Simulation summary

CuS2O6F2 in P-1 by r2SCAN+rVV10 => ω_max 1369 cm^-1, zone-center wavenumber ν_LO of the highest longitudinal mode 1369 cm^-1, mean phonon frequency 493 cm^-1, T_D derived from the average phonon frequency 947 K, width of the largest phonon bandgap 202 cm^-1, ZPE 91.8 meV per atom
Ag3MnF8 in R-3, rhombohedral by r2SCAN+U (remark: may be too low, without LO-TO splitting) => ω_max 589 cm^-1